Computed values

RuIr in P-3m1 (-1% biaxial strain in the (0001) plane) was studied in WC (remark: doubtful: the average over energy may be far from the value at the Fermi level itself, and can even change the other way), where its density of states within about 0.2 eV of the Fermi level equals 0.886 states/eV per atom.
Within GGA-PBEsol, CaFeNiSi2 in I-4m2 (-1% biaxial strain in the (001) plane) (remark: doubtful: the average over energy may be far from the value at the Fermi level itself, and can even change the other way) is found to have a density of states within about 0.2 eV of the Fermi level of 0.458 states/eV per atom.
Within LDA, PtPdGeSi in Pm (+2% uniaxial strain along [001]) is found to have a density of states within about 0.2 eV of the Fermi level of 0.281 states/eV per atom.
TiPSe in Immm was studied in GGA-PBEsol, where its density of states within about 0.2 eV of the Fermi level equals 0.145 states/eV per atom.
Within GGA-PBEsol, YPd2Sb in P63/mmc is found to have a density of states within about 0.2 eV of the Fermi level of 0.602 states/eV per atom.
Within GAM, SbB2NAs2 in Imm2 is found to have a density of states within about 0.2 eV of the Fermi level of 0.275 states/eV per atom.
V2ZrCo3 in P4/mmm was studied in r²SCAN, where its density of states within about 0.2 eV of the Fermi level equals 0.623 states/eV per atom, its spin polarisation near the Fermi level equals 62.76 % and its largest spin moment on one atom equals 1.553 μB.
PdNi2Sn in P4/mmm was studied in LDA, where its density of states within about 0.2 eV of the Fermi level equals 0.593 states/eV per atom and its mean Fermi velocity equals 1.657 10⁵ m/s.
CaTiIrAl in P4/nmm was studied in r²SCAN (remark: doubtful: the average over energy may be far from the value at the Fermi level itself, and can even change the other way), where its density of states within about 0.2 eV of the Fermi level equals 0.198 states/eV per atom.
Nb2CO2 in R-3m was studied in r2SCAN+D3(BJ), where its density of states within about 0.2 eV of the Fermi level equals 0.186 states/eV per atom.
Within r²SCAN, Au3CuInBi in P3m1 (on the lattice of Ni3CuInBi) is found to have a density of states within about 0.2 eV of the Fermi level of 0.250 states/eV per atom.
Within TASK, Pd3Au3In2 in Pmmm (-1.5% uniaxial strain along [001]) (remark: doubtful: the k-mesh, or the interpolation on it, may be too coarse) is found to have a density of states within about 0.2 eV of the Fermi level of 0.345 states/eV per atom.
Within GGA-PBEsol, Ta2ZnC in R-3m is found to have a density of states within about 0.2 eV of the Fermi level of 0.321 states/eV per atom, a mean Fermi velocity of 3.601 10⁵ m/s, a shear modulus (Hill average) of 100.1 GPa, a Young's modulus (Hill average) of 256.7 GPa, an elastic constant C11 of 368.5 GPa and an elastic constant C12 of 137.6 GPa.
Within r²SCAN, TaBe2 in Fd-3m is found to have a density of states within about 0.2 eV of the Fermi level of 0.552 states/eV per atom.
NiAu in Pm-3m was studied in LDA, where its density of states within about 0.2 eV of the Fermi level equals 1.177 states/eV per atom and its mean Fermi velocity equals 2.669 10⁵ m/s.
La3Cu2 in I4/mmm was studied in MS1, where its density of states within about 0.2 eV of the Fermi level equals 0.980 states/eV per atom.
Within optB88-vdW, La3Cu2Sn4 in C2/m is found to have a density of states within about 0.2 eV of the Fermi level of 0.471 states/eV per atom.
HfZr3Mo2Si4 in Amm2 (-1% biaxial strain in the (001) plane) was studied in HSE, where its density of states within about 0.2 eV of the Fermi level equals 0.255 states/eV per atom, its energy relative to the unstrained cell equals 3.842 meV/atom and its mean in-plane stress, positive in tension equals -3.700 GPa.
Within GW (G0W0 from PBEsol), Sc3Sn in Pm-3m is found to have a density of states within about 0.2 eV of the Fermi level of 1.954 states/eV per atom and a mean Fermi velocity of 2.229 10⁵ m/s.
Hf2TiBi in Cmcm was studied in GGA-PBEsol, where its density of states within about 0.2 eV of the Fermi level equals 1.078 states/eV per atom.
Within HSE03, Pd6NiBi in P4/mmm (remark: doubtful: the run may have ended in a false, metastable or unconverged electronic or spin state) is found to have a density of states within about 0.2 eV of the Fermi level of 0.449 states/eV per atom, a spin polarisation near the Fermi level of -30.47 % and a largest spin moment on one atom of 1.561 μB.
Within r²SCAN, SnWS2Se2 in C2/m is found to have a density of states within about 0.2 eV of the Fermi level of 0.366 states/eV per atom.
Within HSEsol+SOC, CaCu2Sn2 in P4/nmm is found to have a density of states within about 0.2 eV of the Fermi level of 0.337 states/eV per atom.
Within BEEF-vdW, Sc4IrCu2Zn in R-3m is found to have a density of states within about 0.2 eV of the Fermi level of 0.710 states/eV per atom.
Within GGA-PBEsol, α-Ta2C (-4.5% biaxial strain in the (10-10) plane, other dimensions held) is found to have a density of states within about 0.2 eV of the Fermi level of 0.265 states/eV per atom, an energy relative to the unstrained cell of 130.1 meV/atom and a mean in-plane stress, positive in tension of -37.54 GPa.
Within SCAN, Mn4RhPt in F-43m (remark: not the ground state) is found to have a density of states within about 0.2 eV of the Fermi level of 0.848 states/eV per atom, a spin polarisation near the Fermi level of 31.33 % and a largest spin moment on one atom of 1.480 μB.
TaAu in P4/mmm was studied in GGA-PBEsol, where its density of states within about 0.2 eV of the Fermi level equals 0.689 states/eV per atom, its mean Fermi velocity equals 6.165 10⁵ m/s, its shear modulus (Hill average) equals 81.25 GPa, its Young's modulus (Hill average) equals 216.8 GPa, its elastic constant C11 equals 321.8 GPa and its elastic constant C12 equals 136.5 GPa.
Within GGA-PBEsol, CoCN2 in P6_3/mmc is found to have a density of states within about 0.2 eV of the Fermi level of 0.359 states/eV per atom.
Within r2SCAN+SOC, AgZnBi in C2/m (+2.4% biaxial strain in the (010) plane, other dimensions held) is found to have a density of states within about 0.2 eV of the Fermi level of 0.266 states/eV per atom.
LaIBr in P2_1/m was studied in rev-vdW-DF2, where its density of states within about 0.2 eV of the Fermi level equals 0.774 states/eV per atom.
Within mBEEF, Nb6AlPb in Pm-3 is found to have a density of states within about 0.2 eV of the Fermi level of 1.307 states/eV per atom.
Ni3CuAl6 in P3m1 (+0.75% shear strain between [1-100] and [0001]) was studied in GGA-PBEsol, where its density of states within about 0.2 eV of the Fermi level equals 0.235 states/eV per atom, its energy relative to the unstrained cell equals 0.220 meV/atom and its shear stress equals 0.679 GPa.